Q: What does r²SCAN give for crystalline TaN/amorphous HfO₂ (remark: a learned potential made the glass)?
A: The work function of the parted electrode is 5.012 eV and the unrelaxed work of separation is 1.238 J/m².

Task: estimate the r²SCAN result for crystalline Hf₃ScN₄/amorphous Al₂O₃, interfacial oxygen 7 nm⁻² (remark: a learned potential made the glass).
Answer: work function of the parted electrode 4.909 eV

Task: estimate the r²SCAN result for crystalline W₃YN₄/amorphous HfO₂, interfacial oxygen 4.5 nm⁻² (remark: a learned potential made the glass).
Answer: work function of the parted electrode 4.551 eV

Q: What does r²SCAN give for HfMo on amorphous ZrO2 (remark: a learned potential made the glass)?
A: The work function of the parted electrode is 3.646 eV and the unrelaxed work of separation is 3.779 J/m².

Q: What does r²SCAN give for crystalline MoVN2 on amorphous HfO2 with 4.5 O/nm² between them (remark: a learned potential made the glass)?
A: The work function of the parted electrode is 5.883 eV.

Q: What does r²SCAN give for Au3Zn on amorphous HfO2 (remark: a learned potential made the glass)?
A: The work function of the parted electrode is 4.611 eV and the unrelaxed work of separation is 0.888 J/m².

Task: estimate the r²SCAN result for largely disordered AuCa/amorphous Al₂O₃, interfacial oxygen 2 nm⁻² (remark: a learned potential made the glass).
Answer: work function of the parted electrode 2.898 eV and unrelaxed work of separation 2.759 J/m²

Q: What does r²SCAN give for crystalline Zr₃NbN₄/amorphous HfO₂, interfacial oxygen 4.5 nm⁻² (remark: a learned potential made the glass)?
A: The work function of the parted electrode is 5.585 eV.

Task: estimate the r²SCAN result for AlSi/amorphous HfO₂ (remark: a learned potential made the glass).
Answer: work function of the parted electrode 4.164 eV and unrelaxed work of separation 2.355 J/m²

Q: What does r²SCAN give for Sn₃Ru/amorphous Al₂O₃ (remark: a learned potential made the glass)?
A: The work function of the parted electrode is 4.355 eV and the unrelaxed work of separation is 0.358 J/m².

Task: estimate the r²SCAN result for Zr3Nb on amorphous HfO2 (remark: a learned potential made the glass).
Answer: work function of the parted electrode 3.455 eV and unrelaxed work of separation 3.519 J/m²

Task: estimate the r²SCAN result for crystalline Ru₃Mo/amorphous HfO₂ (remark: a learned potential made the glass).
Answer: work function of the parted electrode 4.727 eV and unrelaxed work of separation 1.994 J/m²

Task: estimate the r²SCAN result for Bi/amorphous Al₂O₃ (remark: a learned potential made the glass).
Answer: work function of the parted electrode 3.995 eV and unrelaxed work of separation 0.157 J/m²

Q: What does r²SCAN give for Ru₃Cr/amorphous Al₂O₃ (remark: a learned potential made the glass)?
A: The work function of the parted electrode is 4.397 eV and the unrelaxed work of separation is 1.808 J/m².

Task: estimate the r²SCAN result for crystalline NbTiN₂/amorphous Al₂O₃ (remark: a learned potential made the glass).
Answer: work function of the parted electrode 2.914 eV and unrelaxed work of separation 1.318 J/m²

Task: estimate the r²SCAN result for crystalline TaC/amorphous Al₂O₃, interfacial oxygen 4.5 nm⁻² (remark: a learned potential made the glass).
Answer: work function of the parted electrode 6.767 eV

Task: estimate the r²SCAN result for crystalline MoNbC₂/amorphous HfO₂, interfacial oxygen 4.5 nm⁻² (remark: a learned potential made the glass).
Answer: work function of the parted electrode 5.297 eV

Q: What does r²SCAN give for La₃Si/amorphous HfO₂ (remark: a learned potential made the glass)?
A: The work function of the parted electrode is 2.689 eV.

Task: estimate the r²SCAN result for largely disordered AlPt/amorphous HfO₂, interfacial oxygen 2 nm⁻² (remark: a learned potential made the glass).
Answer: work function of the parted electrode 4.898 eV and unrelaxed work of separation 3.287 J/m²

Q: What does r²SCAN give for crystalline TaTi on amorphous HfO2 with 2 O/nm² between them (remark: a learned potential made the glass)?
A: The work function of the parted electrode is 4.310 eV and the unrelaxed work of separation is 3.669 J/m².

Q: What does r²SCAN give for largely disordered Al₃Ti/amorphous HfO₂, interfacial oxygen 7 nm⁻² (remark: a learned potential made the glass)?
A: The work function of the parted electrode is 4.429 eV.

Task: estimate the r²SCAN result for Zr₃Ni/amorphous HfSiO₄ (remark: a learned potential made the glass).
Answer: work function of the parted electrode 3.273 eV and unrelaxed work of separation 2.761 J/m²

Q: What does r²SCAN give for MgZr/amorphous HfO₂ (remark: a learned potential made the glass)?
A: The work function of the parted electrode is 3.297 eV and the unrelaxed work of separation is 2.052 J/m².

Task: estimate the r²SCAN result for largely disordered MgPt/amorphous HfSiO₄ (remark: a learned potential made the glass).
Answer: work function of the parted electrode 3.407 eV and unrelaxed work of separation 2.428 J/m²

Q: What does r²SCAN give for largely disordered Mg₃W/amorphous Al₂O₃, interfacial oxygen 2 nm⁻² (remark: a learned potential made the glass)?
A: The work function of the parted electrode is 3.595 eV and the unrelaxed work of separation is 2.783 J/m².

Task: estimate the r²SCAN result for NbSb/amorphous ZrO₂ (remark: a learned potential made the glass).
Answer: work function of the parted electrode 4.372 eV and unrelaxed work of separation 0.524 J/m²

Q: What does r²SCAN give for TaZr/amorphous Al₂O₃ (remark: a learned potential made the glass)?
A: The work function of the parted electrode is 3.389 eV and the unrelaxed work of separation is 3.435 J/m².

Task: estimate the r²SCAN result for crystalline Rh₃Ir/amorphous Al₂O₃, interfacial oxygen 7 nm⁻² (remark: a learned potential made the glass).
Answer: work function of the parted electrode 6.219 eV and unrelaxed work of separation 1.271 J/m²

Task: estimate the r²SCAN result for crystalline Mg₃Mo/amorphous ZrO₂ (remark: a learned potential made the glass).
Answer: work function of the parted electrode 3.533 eV and unrelaxed work of separation 2.668 J/m²

Task: estimate the r²SCAN result for crystalline CuIr/amorphous HfSiO₄ (remark: a learned potential made the glass).
Answer: work function of the parted electrode 5.219 eV and unrelaxed work of separation 0.735 J/m²

Task: estimate the r²SCAN result for crystalline HfScN₂/amorphous HfSiO₄, interfacial oxygen 4.5 nm⁻² (remark: a learned potential made the glass).
Answer: work function of the parted electrode 4.595 eV

Q: What does r²SCAN give for RhSc/amorphous ZrO₂ (remark: a learned potential made the glass)?
A: The work function of the parted electrode is 3.249 eV and the unrelaxed work of separation is 3.554 J/m².